Computed values

KScHf2O6 (space group Amm2); GW (G0W0@PBEsol); calculated VBM–CBM gap: 5.66 eV
YScO3 (space group R-3); MACE-MPA-0 (machine-learned potential); isotropic shear modulus μ (Hill approximation): 69.41 GPa; polycrystalline Young's modulus (Hill): 180.4 GPa; second-order elastic constant C11: 266.6 GPa; second-order elastic constant C12: 128.9 GPa; second-order elastic constant C13: 90.89 GPa; second-order elastic constant C33: 213.7 GPa
MgPb2TeO6 (space group Fm-3m), +1.5% biaxial strain in the (001) plane; mBJ+SOC; hole conductivity effective mass (directional harmonic mean): 0.754 m_0
Hg3S2Se (space group I-4m2); PBE+D3(BJ); enthalpy of formation: -0.21 eV per atom
TiAl2N3 (space group Cmcm); DFT (PBEsol); electronic density of states near the Fermi level (within about 0.4 eV): 0.243 states/eV per atom
cubic perovskite SrCoO3 (space group Pm-3m), (001)-plane biaxial strain: -3%, cell clamped out of plane; DFT (PBEsol); average nearest-neighbour interatomic distance: 1.995 Å; shortest bond length from O to its first coordination sphere: 1.832 Å; first-shell O bond distance (max.): 1.888 Å
Li3V3S5Se (space group Cm); PET-OMAD-S (machine-learned potential) (remark: without LO-TO splitting); top zone-centre optical mode: 459 1/cm
HfSeTe, sheet, +2.4% biaxial strain in its plane; optB88-vdW; CBM depth below vacuum: 5.09 eV